Simulation summary

hydroxylated monoclinic HfO2(001), with 7.6 bridging OH per nm², surface Hf atom (bonded to 6 O, and to O of the adsorbate; 1.1 Å below the adsorbate-free surface's top heavy atom) beside intact adsorbed MeOH, coverage 0.95 per nm² | HSE06 ΔSCF on r2SCAN+rVV10 geometries (remark: its lab check passed, but had no case like this; less sure for a transition metal in a compound) | hafnium 4f7/2 core-electron binding energy shift (ΔCEBE) from the same level in the substrate 0.07 eV